Calculated properties

Calculations on SrPt$_{2}$Al$_{9}$ [No. 191] with WC yield a density of states N(E) averaged over approximately E$_{F}$ ± 0.4 eV of 0.366 states/eV per atom.
With N12, we obtain for Fe2AgAl3 [P4/mmm] a density of states N(E) averaged over approximately E$_{F}$ ± 0.4 eV of 0.836 states/eV per atom, a near-E$_{F}$ spin polarization of -24.05 % and a highest spin moment of any atom of 0.290 μB.
Calculations on Y2O [Fddd] with r2SCAN+D3(BJ)-ATM yield a density of states N(E) averaged over approximately E$_{F}$ ± 0.4 eV of 0.588 states/eV per atom.
With MS-PBEl, we obtain for HfMoTiN3 [P-3m1] a density of states N(E) averaged over approximately E$_{F}$ ± 0.4 eV of 0.470 states/eV per atom.
Calculations on Ga7AlN5As3 [P3m1] with GGA-PBEsol yield a density of states N(E) averaged over approximately E$_{F}$ ± 0.4 eV of 0.098 states/eV per atom, a VRH shear modulus G of 49.78 GPa, a Young's modulus (Voigt–Reuss–Hill average) of 130.6 GPa, a c$_{11}$ of 176.0 GPa, a c$_{12}$ of 96.09 GPa and a c$_{13}$ of 65.05 GPa.
With HSE12s+SOC, we obtain for Ti$_{4}$GeSi$_{7}$ [No. 99] a density of states N(E) averaged over approximately E$_{F}$ ± 0.4 eV of 0.546 states/eV per atom.
With HISS, we obtain for Ti$_{6}$Nb$_{2}$VZn$_{3}$ [No. 65] (-1.2% biaxial strain parallel to (001)) a density of states N(E) averaged over approximately E$_{F}$ ± 0.4 eV of 0.790 states/eV per atom, an energy relative to the unstrained structure of 2.073 meV/atom and an avg. in-plane stress (+ = tension) of -1.637 GPa.
With optB86b-vdW, we obtain for Ni$_{2}$Pt [No. 164] a density of states N(E) averaged over approximately E$_{F}$ ± 0.4 eV of 1.490 states/eV per atom, a near-E$_{F}$ spin polarization of -58.42 % and a highest spin moment of any atom of 0.717 μB.
Calculations on Ti$_{2}$CuAl$_{8}$ [No. 123] with WC yield a density of states N(E) averaged over approximately E$_{F}$ ± 0.4 eV of 0.507 states/eV per atom.
Calculations on Sc$_{3}$Co$_{2}$Sn [No. 123] with r²SCAN (remark: doubtful: it relaxed to a cell whose proportions differ from the given one's by over 8%) yield a density of states N(E) averaged over approximately E$_{F}$ ± 0.4 eV of 0.346 states/eV per atom, a near-E$_{F}$ spin polarization of 36.26 %, a highest Gamma-point phonon wavenumber of the calculated cell of 280.8 cm⁻¹ and a highest spin moment of any atom of 1.474 μB.
Calculations on CaAgCuSi$_{2}$ [No. 22] with BEEF-vdW yield a density of states N(E) averaged over approximately E$_{F}$ ± 0.4 eV of 0.313 states/eV per atom.
With r2SCAN+SOC, we obtain for Ba$_{4}$In$_{3}$Ga$_{3}$Si$_{2}$ [No. 44] a density of states N(E) averaged over approximately E$_{F}$ ± 0.4 eV of 0.478 states/eV per atom.